Task: estimate the r2SCAN, against HSE06's band edges result for interstitial arsenic (Asᵢ) in danburite (CaSi₂B₂O₈).
Answer: donor ionisation energy (EC − ED) 3.80 eV, acceptor energy level EA measured from the top of the valence band 4.66 eV and distance of the deepest charge transition level from the closer band edge 3.80 eV

Task: estimate the DFT (r2SCAN) result for a (211) slab of cubic perovskite BaMoO₃.
Answer: work function 3.30 eV

Q: What does DFT (r2SCAN) give for a (010) slab of GdZn₃ [Pnma]?
A: The work function is 3.24 eV.

Task: estimate the DFT (r2SCAN) result for Cs₂Co₃S₄ [Ibam].
Answer: net magnetization 0.00 μB/atom

Q: What does band alignment (HSE06, as a correction to r2SCAN) give for a (110) slab of Sr₂MgTeO₆ [C2/m] (remark: about 2.2 eV less on a face of like energy)?
A: The HSE06 electron injection barrier from cubic SiC is 3.62 eV.

Task: estimate the DFT (r2SCAN) result for a (011) slab of Ca₃Ag₂Ga₉ [Pmmn].
Answer: specific surface energy 0.88 J m⁻²

Task: estimate the DFT (r2SCAN) result for the (110) surface of B2 LuZn [Pm-3m].
Answer: work function 3.83 eV

Task: estimate the r2SCAN+U result for Mg2VO3 [Immm].
Answer: calculated minimum direct band gap 2.61 eV